r2SCAN gives V5W2Mo5 (C2/m, No. 12) a wavelength (dip in reflectance) of 390 nm and a reflectance (dip in reflectance) of 54 %.
r2SCAN+rVV10 predicts that MnGaSn2S5 (Cmc21, No. 36) has a states at the Fermi level per eV per atom of its element (Mn 3d) of 0.11, a states at the Fermi level per eV per atom of its element (Ga 4s) of 0.002, a states at the Fermi level per eV per atom of its element (Ga 4p) of 0.004, a states at the Fermi level per eV per atom of its element (Sn 5s) of 0.034, a states at the Fermi level per eV per atom of its element (Sn 5p) of 0.019 and a states at the Fermi level per eV per atom of its element (S 3p) of 0.056.